First-principles data

orthorhombic Si8 Ti2 V1 W1 (space group C222)
functional: PBE
volume: 13.7 Å^3/atom